Relaxed structures from a DFT study of a Si vacancy near the interface of SiO2 on Si(111)

They can include metastable forms and reference structures, such as a clean host or a free molecule. Learned potentials proposed many of the starting structures, and made any amorphous part.

A periodic cell (H12O170Si363), relaxed in HSE06:
545
Lattice="11.5491 13.3358 0 -11.5491 13.3358 0 -0.2515 0.7446 30.4363" pbc="T T T"
Si -2.076 23.62 0.227
Si -1.951 17 0.548
Si -1.835 3.385 0.6
Si 0.046 20.379 0.632
Si 2.043 3.396 0.741
Si 3.772 6.981 0.747
Si -5.941 10.337 0.698
Si -1.967 10.262 0.699
Si 5.619 10.419 0.698
Si -3.932 13.586 0.666
Si -0.04 13.631 0.742
Si 1.745 23.989 0.738
Si 0.07 6.903 0.76
Si 1.852 10.313 0.757
Si 2.013 16.843 0.752
Si -5.773 17.026 0.802
Si -3.86 20.372 0.755
Si 3.766 20.359 0.757
Si -3.856 6.803 0.875
Si -7.74 13.787 0.886
Si 3.919 13.761 0.865
Si 5.797 16.895 0.912
Si -0.129 22.682 1.316
Si -3.946 9.146 1.385
Si 7.608 9.327 1.374
Si -3.841 15.853 1.409
Si -0.036 15.883 1.439
Si 1.891 19.146 1.447
Si -1.907 19.236 1.398
Si 0.182 2.128 1.477
Si -1.84 5.685 1.469
Si 1.933 5.699 1.483
Si -0.051 9.152 1.517
Si 3.766 9.213 1.533
Si -7.893 9.321 1.499
Si -5.855 12.527 1.541
Si -1.984 12.496 1.48
Si 1.942 12.548 1.499
Si -9.873 12.985 1.534
Si -5.799 19.264 1.503
Si 5.87 12.568 1.6
Si 8.15 13.427 1.6
Si 7.793 15.781 1.631
Si 5.7 19.174 1.601
Si -7.593 15.926 1.764
Si 3.875 15.887 1.795
Si 9.294 12.71 3.7
Si -0.146 22.621 3.7
Si -0.047 2.495 3.829
Si -1.943 5.83 3.831
Si 1.886 5.807 3.844
Si -7.816 9.244 3.842
Si -3.94 9.196 3.773
Si 7.604 9.275 3.765
Si -2.022 12.524 3.835
Si -9.76 12.63 3.846
Si -3.891 15.864 3.792
Si -0.072 15.889 3.816
Si -1.969 19.223 3.771
Si 1.844 19.206 3.814
Si -0.075 9.188 3.86
Si 3.767 9.213 3.876
Si -5.873 12.539 3.882
Si 1.829 12.549 3.856
Si 5.628 12.548 3.932
Si -5.837 19.236 3.853
Si 5.673 19.233 3.928
Si 7.656 15.954 3.961
Si -7.737 15.89 4.053
Si 3.791 15.897 4.078
Si -0.229 24.874 4.445
Si -2.024 21.466 4.543
Si 1.78 21.469 4.54
Si -0.042 4.719 4.634
Si -5.876 8.137 4.62
Si -2.012 8.074 4.592
Si 1.852 8.053 4.609
Si 5.716 8.128 4.617
Si -3.941 11.404 4.619
Si -0.094 11.421 4.622
Si -7.839 11.463 4.624
Si -1.985 14.754 4.609
Si -3.896 18.104 4.567
Si -0.075 18.107 4.614
Si -3.914 4.832 4.674
Si 3.814 4.79 4.71
Si 3.717 11.428 4.686
Si 7.563 11.455 4.67
Si -9.7 14.785 4.743
Si -5.793 14.754 4.677
Si 1.824 14.761 4.675
Si 5.738 14.771 4.721
Si 9.552 14.811 4.701
Si 3.751 18.144 4.719
Si -3.907 18.099 6.933
Si -2.012 21.441 6.927
Si 1.811 21.441 6.909
Si -0.156 24.8 6.856
Si -0.061 4.736 6.989
Si -3.918 4.788 7.013
Si 3.794 4.77 7.04
Si -5.863 8.113 6.979
Si -2.013 8.076 6.966
Si 1.85 8.065 6.964
Si 5.709 8.105 6.977
Si -7.813 11.438 6.983
Si -3.933 11.403 6.975
Si -0.092 11.415 6.978
Si 3.748 11.42 7.033
Si 7.607 11.421 7.012
Si -5.817 14.743 7.019
Si -1.997 14.75 6.971
Si 1.824 14.748 7.027
Si 9.552 14.767 7.038
Si -0.077 18.099 6.969
Si 3.759 18.118 7.044
Si -9.706 14.761 7.074
Si 5.71 14.755 7.054
Si -2 16.98 7.737
Si -3.921 20.317 7.748
Si -0.089 20.328 7.734
Si 3.744 20.353 7.75
Si 1.773 23.666 7.682
Si -0.094 0.294 7.796
Si -2 3.66 7.778
Si 1.861 3.655 7.804
Si -3.943 7.002 7.793
Si -0.077 6.967 7.752
Si 3.785 6.993 7.776
Si -5.875 10.327 7.766
Si -2.007 10.296 7.768
Si 1.819 10.284 7.764
Si 5.686 10.314 7.79
Si -7.764 13.648 7.802
Si -3.904 13.619 7.774
Si -0.097 13.626 7.793
Si 3.764 13.648 7.809
Si 7.631 13.636 7.804
Si -5.814 16.981 7.752
Si 1.834 16.982 7.78
Si 5.707 16.998 7.771
Si -2.008 23.652 7.754
Si -0.101 0.274 10.149
Si -2.002 3.645 10.118
Si 1.853 3.638 10.143
Si -0.068 6.964 10.114
Si 3.779 6.968 10.121
Si -5.863 10.31 10.123
Si -2.006 10.295 10.133
Si 1.816 10.27 10.115
Si 5.692 10.301 10.141
Si -3.919 13.611 10.124
Si -0.104 13.614 10.148
Si 7.621 13.618 10.145
Si -5.816 16.967 10.096
Si -2.002 16.975 10.088
Si 1.84 16.971 10.126
Si 5.717 16.977 10.111
Si -3.927 20.305 10.118
Si -0.073 20.313 10.098
Si 3.759 20.318 10.099
Si -2 23.639 10.122
Si 1.795 23.628 10.057
Si -3.939 6.981 10.151
Si -7.772 13.633 10.161
Si 3.764 13.636 10.168
Si -0.089 2.517 10.88
Si -1.994 5.869 10.892
Si 1.86 5.856 10.916
Si -7.813 9.204 10.851
Si -3.932 9.206 10.922
Si -0.101 9.168 10.947
Si 3.757 9.187 10.887
Si 7.63 9.195 10.908
Si -9.715 12.49 10.883
Si -5.843 12.518 10.937
Si 1.828 12.486 10.891
Si 5.697 12.516 10.942
Si -3.902 15.835 10.88
Si 7.637 15.844 10.891
Si -7.745 15.885 10.884
Si -0.095 15.853 10.878
Si 3.79 15.89 10.889
Si -5.855 19.176 10.9
Si -1.99 19.199 10.875
Si 1.851 19.194 10.898
Si 5.673 19.189 10.903
Si -0.098 22.514 10.937
Si -2.024 12.505 10.962
Si 9.522 12.509 10.964
Si -0.084 2.504 13.22
Si -1.973 5.854 13.235
Si 3.753 9.17 13.223
Si -9.725 12.459 13.227
Si 1.821 12.459 13.234
Si -3.89 15.819 13.228
Si -0.089 15.842 13.219
Si 7.655 15.822 13.235
Si -7.733 15.895 13.227
Si 3.81 15.902 13.233
Si -1.974 19.19 13.225
Si 3.742 22.516 13.197
Si 1.871 5.837 13.273
Si -0.114 9.148 13.322
Si -3.923 9.189 13.279
Si -5.847 12.507 13.3
Si -2.051 12.502 13.335
Si 5.694 12.505 13.303
Si 9.496 12.502 13.334
Si -5.866 19.149 13.259
Si 1.867 19.176 13.259
Si 5.673 19.158 13.262
Si -3.915 22.518 13.269
Si -0.11 22.488 13.317
Si -9.665 14.724 13.829
Si 1.881 14.726 13.828
Si -3.896 4.721 13.927
Si -5.872 8.069 13.936
Si 5.692 8.058 13.939
Si -3.891 18.052 13.93
Si -0.057 4.718 14.018
Si 1.854 8.052 14.048
Si -7.786 11.377 14.02
Si 3.76 11.373 14.03
Si -5.833 14.759 14.019
Si 5.711 14.758 14.018
Si -0.059 18.058 14.011
Si 1.858 21.39 14.042
Si -2.05 8.03 14.135
Si -0.127 11.384 14.073
Si -1.979 14.74 14.106
Si 9.571 14.741 14.104
Si -2.045 21.366 14.134
Si -0.125 24.724 14.068
Si -3.965 11.371 14.183
Si 7.581 11.367 14.177
Si -7.783 18.077 14.172
Si 3.758 18.087 14.176
Si -9.624 14.681 16.111
Si 1.924 14.685 16.108
Si -3.868 17.999 16.244
Si 7.683 17.998 16.239
Si -5.871 8.045 16.254
Si 5.682 8.03 16.253
Si -0.023 4.708 16.364
Si 1.863 8.036 16.395
Si -7.816 11.346 16.364
Si 3.729 11.342 16.376
Si -0.186 11.357 16.432
Si 5.715 14.746 16.359
Si -5.834 14.752 16.362
Si -0.026 18.051 16.356
Si 1.872 21.373 16.395
Si -0.185 24.697 16.426
Si -2.088 7.943 16.528
Si -1.947 14.745 16.495
Si 9.608 14.741 16.493
Si -2.087 21.283 16.535
Si -4.011 11.327 16.596
Si 7.532 11.323 16.593
Si -7.786 18.058 16.613
Si 3.763 18.076 16.62
Si -7.752 13.587 17.017
Si 0.069 13.621 17.046
Si 3.795 13.587 17.017
Si 1.76 10.27 17.098
Si -11.475 13.62 17.057
Si 7.616 13.632 17.149
Si 1.809 16.788 17.14
Si 5.792 16.977 17.141
Si 1.762 23.609 17.081
Si 1.81 3.441 17.154
Si -1.937 3.674 17.218
Si -4.118 6.787 17.155
Si -0.051 6.922 17.165
Si -3.938 13.634 17.151
Si -5.754 16.979 17.159
Si -1.939 17.016 17.216
Si -4.116 20.12 17.174
Si -0.046 20.263 17.163
Si 3.834 7.033 17.273
Si 5.546 10.138 17.27
Si -5.999 10.153 17.272
Si -2.075 10.157 17.31
Si 3.846 20.391 17.306
Si -2.075 23.505 17.31
H -7.809 13.63 18.495
H 3.739 13.637 18.495
O -10.981 13.782 18.633
O 0.565 13.786 18.618
O 1.532 2.979 18.733
O -4.665 6.459 18.703
O 1.658 10.285 18.73
O 1.52 16.329 18.717
O 6.132 17.204 18.748
O -4.663 19.79 18.723
O 1.663 23.631 18.712
O -4.119 13.822 18.778
O 7.459 13.83 18.775
O -5.424 17.212 18.769
O -1.813 3.897 18.856
O 4.11 7.398 18.881
O -6.299 9.842 18.886
O 5.243 9.801 18.878
O -1.83 17.25 18.852
O 4.137 20.777 18.909
O -2.037 9.928 18.954
O -2.037 23.315 18.959
Si 0.18 6.803 19.492
Si 1.207 14.961 19.528
Si 0.171 20.153 19.492
Si -10.332 14.948 19.551
Si 6.561 18.491 19.641
Si -4.993 18.494 19.672
Si 4.538 8.666 19.829
H 1.228 5.823 19.855
Si -7.002 8.722 19.856
H 1.213 19.173 19.874
O -1.272 6.246 20.043
O -1.288 19.601 20.034
O 0.618 8.26 20.109
Si 1.632 9.533 20.15
O -3.596 11.637 20.117
Si -3.511 13.244 20.138
O 0.611 21.615 20.094
Si 1.624 22.889 20.134
Si -2.019 4.803 20.193
O 7.951 11.672 20.165
Si 8.029 13.279 20.162
O 2.554 14.432 20.247
Si -2.021 18.152 20.193
O -1.984 13.719 20.293
O -8.984 14.424 20.274
O -3.609 4.903 20.433
Si -2.658 10.35 20.385
O 9.549 13.76 20.36
Si -2.668 23.708 20.393
O 3.158 9.153 20.516
O -3.61 18.243 20.465
O 3.149 22.527 20.519
O 0.147 1.857 20.728
O 0.132 15.208 20.7
O 5.339 18.649 20.703
O -6.216 18.651 20.737
O -3.578 22.552 21.05
O 5.546 8.355 21.078
O -6.012 8.487 21.14
O -3.548 9.204 21.09
O 1.135 10.614 21.229
O 1.113 23.98 21.195
O -1.483 10.695 21.413
O -4.319 13.814 21.375
O 7.177 13.874 21.357
Si -0.906 14.183 21.395
Si 10.65 14.193 21.448
O -1.502 24.016 21.445
O -1.436 4.117 21.511
O -1.386 17.461 21.487
O -6.762 14.708 21.576
O 4.744 14.777 21.587
Si -8.36 14.778 21.714
Si 3.143 14.81 21.694
O -0.14 12.869 21.925
Si 6.681 9.066 22.013
Si -0.108 11.259 22.009
Si -0.119 24.583 22.022
O -0.164 26.195 21.975
Si -4.83 9.119 22.077
O 2.629 16.292 22.11
O -8.806 16.272 22.156
Si -6.36 18.778 22.346
Si 5.235 18.763 22.313
Si -5.466 14.218 22.39
Si 6.016 14.203 22.384
O 6.142 10.5 22.521
O 1.404 6.81 22.636
O -5.201 10.588 22.647
O -1.57 15.062 22.585
O 1.475 20.277 22.614
O -4.867 6.001 22.718
O 10.034 15.086 22.657
O 3.951 6.393 22.812
O 2.621 13.776 22.832
Si -1.186 16.626 22.839
O -4.923 19.34 22.789
O 4 19.712 22.775
Si -1.111 3.318 22.858
O -8.899 13.75 22.855
H 0.629 7.232 23.007
H 0.75 20.759 23.012
O 5.149 17.371 23.135
O 0.434 3.43 23.193
O 5.566 12.903 23.193
O -6.462 17.39 23.171
O -5.891 12.979 23.302
O -4.863 15.367 23.339
O 0.33 16.713 23.319
O 6.609 15.262 23.433
O -4.452 21.681 23.424
Si 1.982 3.362 23.525
O -4.467 8.329 23.467
O 0.007 10.806 23.54
Si 1.91 16.707 23.507
O 0.047 24.084 23.535
Si 2.602 19.666 23.602
Si 2.558 6.308 23.655
Si 5.958 11.473 23.784
Si -5.461 11.562 23.902
Si -4.506 6.818 24.047
O -2.051 17.262 24.024
O 2.368 18.137 24.007
O -1.824 3.984 24.127
O 2.431 4.773 24.107
Si -4.534 20.204 24.079
Si -5.57 16.522 24.2
Si 6.036 16.542 24.203
Si -9.289 14.001 24.414
Si 2.257 14.042 24.395
O 2.33 15.632 24.639
O -3.098 6.276 24.668
O 7.293 11.555 24.702
O -10.791 13.527 24.716
O 0.751 13.576 24.688
O -9.263 15.592 24.66
O -3.15 19.607 24.698
O 4.769 11.04 24.775
O -6.691 11.062 24.81
O -4.176 11.751 24.881
H 9.891 12.985 24.881
H -1.699 13.143 24.927
O 7.279 17.321 24.856
Si 0.778 23.817 24.937
O 2.346 24.17 24.928
Si 0.704 10.561 24.961
O 2.271 10.903 24.984
O -4.433 17.354 24.988
O 2.508 20.408 25.042
Si -2.854 4.714 25.099
O 2.404 7.113 25.06
Si -2.962 18.025 25.086
O 5.84 19.85 25.114
O -5.713 20.031 25.192
O 0.695 22.244 25.237
O 0.606 8.994 25.284
O 3.317 13.265 25.328
O -6.557 15.874 25.305
O -8.245 13.22 25.366
O 5.092 16.105 25.435
Si -7.981 11.638 25.585
Si 3.532 11.684 25.583
Si -0.436 13.048 25.654
Si -0.419 26.267 25.651
O -0.037 11.514 26.029
O 0.049 24.753 26.03
Si 1.508 7.944 26.115
Si 1.552 21.172 26.088
Si 7.518 11.911 26.261
O 7.529 13.522 26.427
Si -4.007 11.993 26.476
O -2.334 4.614 26.638
O -2.35 17.892 26.571
O 8.907 11.218 26.734
Si -5.937 19.428 26.689
Si 5.798 19.492 26.702
Si -6.745 16.332 26.847
O -2.603 11.339 26.948
O -4.09 13.557 26.863
O -6.387 17.902 26.852
O 0.418 20.333 26.915
O 0.397 7.15 27.008
O 10.952 13.76 27.016
O -0.523 13.915 27
Si 5.183 16.462 27.006
O 5.882 17.928 27.115
O -4.431 6.908 27.202
O 2.514 8.648 27.169
O 6.38 11.329 27.231
O -7.776 11.408 27.176
O 3.781 11.517 27.176
O 2.52 21.835 27.201
O -5.174 11.244 27.266
O -3.56 22.144 27.3
O 4.426 6.891 27.388
O -8.234 16.107 27.437
O -4.516 19.618 27.426
O 4.447 20.049 27.359
O -0.98 22.513 27.45
O 8.463 15.7 27.58
Si -2.409 23.247 27.65
Si 7.412 14.511 27.705
O -5.724 15.468 27.747
O 3.731 16.571 27.667
O -0.907 9.378 27.798
O 5.981 15.263 27.766
O -3.136 15.765 27.803
O -0.641 2.93 27.908
Si -2.113 3.601 27.887
O -0.616 16.409 27.862
Si -2.117 16.995 27.897
O -6.613 9.193 27.984
Si -6.514 10.8 27.998
Si 5.041 10.931 28.011
Si -4.322 14.712 27.971
O 1.614 15.099 27.987
Si -0.628 21.007 27.964
Si 3.825 21.368 28.033
Si -0.599 7.804 28.11
Si 3.782 8.181 28.06
O 4.901 9.332 28.082
Si -2.237 10.263 28.094
Si 0.02 14.944 28.097
O -2.033 20.215 28.096
Si -3.574 20.724 28.094
O -2.018 7.032 28.161
O -3.461 9.201 28.181
Si -0.302 1.382 28.264
Si -3.528 7.594 28.309
O -10.274 14.74 28.587
Si -8.999 15.724 28.808
Si 2.747 15.942 28.763
O 7.772 13.606 29.004
O -2.497 23.619 29.208
O -2.313 17.736 29.329
O -2.34 4.206 29.383
O 0.023 21.049 29.436
O -2.101 11.052 29.49
O -6.456 11.304 29.52
O 5.12 11.474 29.524
O -4.278 14.115 29.469
O 10.336 14.145 29.505
O -0.394 14.355 29.538
O 2.065 3.748 29.576
O 0.06 7.671 29.567
O 3.336 7.812 29.553
O 2.061 17.156 29.61
O -4.159 20.982 29.56
O 3.441 21.055 29.555
O -4.227 7.243 29.702
H 1.609 11.047 29.702
O -7.971 14.844 29.7
O 3.56 14.895 29.699
H 1.588 24.743 29.685
H -6.21 17.723 29.76
H 5.449 17.607 29.863
Si 8.984 13.399 30.109
